Computed values

TiSn3O8 [Immm], (011) surface, ending in 2 O over 2 Sn, from the bulk band edges | HSE06 hybrid DFT | electron affinity: 5.47 eV
VO2(B) [C2/m] | r2SCAN meta-GGA | calculated whole band gap of the insulating spin: 3.66 eV
(001) Mg4O5V surface [I4/m], Mg4O5V-terminated, with Mg4O5V beneath, from the bulk band edges | HSE06 hybrid DFT | electron affinity: -0.37 eV
(11-2) La5O12Ta2 surface [C2/m], O-terminated, with TaO4 beneath, from the bulk band edges | r2SCAN meta-GGA | ionization energy: 2.57 eV